Task: estimate the SCAN result for ordered In0.625Ga0.375Te (C2) (remark: doubtful: it includes the strain energy of another functional's geometry).
Answer: E_f -0.30 eV/atom